Computed values

r2SCAN on HSE06 geometries predicts that the vacancy–sulfur complex (V_{In}–S_{P}) in cubic indium phosphide in No. 216 (charge 0, spin 1, about Cs symmetry, nucleus: S with 3 In at 2.54 to 2.55 Å, part of the defect, 4.33 Å from the atom with the most spin) (remark: the ground state is unsure) has an e²Qq/h of ³³S of 15.2 MHz and a spin-up minus spin-down electron count in the atom's Voronoi cell of 0.011 electrons.

r2SCAN on HSE06 geometries predicts that the hydrogen–sulfur complex (H_{i}–S_{C}) in diamond (carbon) (charge 0, spin 1/2, about Cs symmetry, nucleus: S with 1 H at 1.28 Å and 4 C at 1.71 to 1.78 Å, part of the defect and with the most spin) has an e²Qq/h of ³³S of -8.98 MHz and a spin-up minus spin-down electron count in the atom's Voronoi cell of 0.303 electrons.

DD-PBE0 on HSE06 geometries gives Cu on Zn's site next to S on O's site in wurtzite ZnO in P63mc (charge 0, spin 1/2, about Cs symmetry, nucleus: S with 1 Cu at 2.22 Å and 3 Zn at 2.25 to 2.26 Å, part of the defect, 2.22 Å from the atom with the most spin) an e²Qq/h of ³³S of -7.17 MHz and a spin-up minus spin-down electron count in the atom's Voronoi cell of 0.121 electrons.

PBEsol on HSE06 geometries gives the sulfur–hafnium complex (S_{O}–Hf_{Si}) in low quartz (silica) (charge +3, spin 1/2, about C1 symmetry, nucleus: S with 1 O at 1.58 Å and 1 Si at 2.34 Å, part of the defect and with the most spin) (remark: the sign means little, as η is near 1) an e²Qq/h of ³³S of 34.0 MHz.

HSE06 predicts that the vacancy–sulfur complex (V_{N}–S_{N}) in wurtzite gallium nitride in No. 186 (charge +1, spin 1/2, about C1 symmetry, nucleus: S with 4 Ga at 2.26 to 2.34 Å, part of the defect, 3.61 Å from the atom with the most spin) has an e²Qq/h of ³³S of -3.39 MHz, an electric field gradient asymmetry parameter of 0.32, a spin-up minus spin-down electron count in the atom's Voronoi cell of 0.000 electrons and an integrated p spin density inside the atomic PAW sphere of -0.002 electrons.

HSE06 gives S on O's site next to Si on Hf's site in monoclinic HfO2 in P21/c (charge +1, spin 1/2, on the O site with 4 Hf at a mean 2.20 Å, about C1 symmetry, nucleus: S with 1 Si at 2.18 Å, 1 O at 2.35 Å and 3 Hf at 2.57 to 2.76 Å, part of the defect and with the most spin) (remark: this charge is never the stable one; the sign means little, as η is near 1) an e²Qq/h of ³³S of -26.0 MHz and an electric field gradient asymmetry parameter of 0.93.